compound & symmetry & case & method & result \\
\hline
TaRu$_{5}$ intermetallic & P-62m, No. 189 & - & AM05 & average DOS within approximately ±0.2 eV of the Fermi level 1.028 states/eV per atom \\
Ga$_{3}$AlN$_{2}$Sb$_{2}$ & P3m1, No. 156 & - & rMGGAC & average DOS within approximately ±0.2 eV of the Fermi level 0.200 states/eV per atom \\
thallium manganese fluoride TlMnF$_{6}$ & R-3, No. 148 & fixed TlCoF$_{6}$ cell & PBEsol & average DOS within approximately ±0.2 eV of the Fermi level 0.250 states/eV per atom; spin polarization near E$_{F}$ 15.73 %; maximum local spin moment 2.320 μB \\
calcium copper magnesium silicide CaCuMgSi$_{2}$ & I-4m2, No. 119 & fixed CaAgMgSi$_{2}$ cell & MS-PBEl & average DOS within approximately ±0.2 eV of the Fermi level 0.210 states/eV per atom \\